DFT results

Within hybrid DFT (HSE06), Bi$_{2}$SnIn$_{2}$ in C2/m, No. 12 (-0.5% isotropic strain within the (100) plane) is found to have a calculated electronic band gap of 0.00 eV.
Within SOGGA11-X, LiSi$_{2}$P$_{3}$ in Imm2, No. 44 (shear strain of +0.75% between the [001] and [100] directions) is found to have a calculated electronic band gap of 2.62 eV.
Hg3CdTe4 in P-43m was studied in hybrid DFT (HSE06), where its calculated electronic band gap equals 0.30 eV.
Al$_{2}$CO in R-3m, No. 166 (+1.5% isotropic strain within the (10-10) plane) was studied in hybrid DFT (HSE06), where its calculated electronic band gap equals 1.54 eV.
Within HISS, Zn$_{2}$Mn$_{6}$CN in Fm-3m, No. 225 is found to have a calculated electronic band gap of 0.00 eV.
Within HSEsol+SOC, Pt$_{3}$SrSi$_{2}$ in P6/mmm, No. 191 is found to have a calculated electronic band gap of 0.00 eV.
BiIn in F-43m, No. 216 was studied in HSE12s, where its calculated electronic band gap equals 0.00 eV.
ScSb$_{2}$Se$_{4}$Br in C2/m, No. 12 was studied in r2SCAN+D3(BJ)-ATM, where its calculated electronic band gap equals 1.36 eV.
Within hybrid DFT (HSE06), CaNiZn4 in P-6m2 (on the lattice of CaNiCu4) is found to have a calculated electronic band gap of 0.00 eV.
Ba$_{3}$As$_{5}$PN$_{8}$O$_{6}$ in P1, No. 1 was studied in DD-RSH-CAM+SOC, where its calculated electronic band gap equals 6.08 eV.
Within HSE06+D3, ZnBr$_{2}$ in P-3m1, No. 164 is found to have a calculated electronic band gap of 4.52 eV.
Zn8SO7 in P3m1 was studied in hybrid DFT (HSE06), where its calculated electronic band gap equals 2.24 eV.